Pb3Sb2Te6 (space group P2/m) by r²SCAN+rVV10 => lowest optical phonon frequency 31 cm^-1, highest optical phonon frequency for q → 0 including the nonanalytic term 147 cm^-1
CaMg4Sn2Ge (space group P4/mmm) by r²SCAN => magnetization M 0.0 μB/atom
BaSr2Br5Cl (space group Pm) by HSE => calculated VBM–CBM gap 5.0 eV
Ba2Sr2SnTe5 (space group Imm2) by r²SCAN+rVV10 => theoretical density 5.14 g/cm³, cohesive energy of the solid 4.11 eV/atom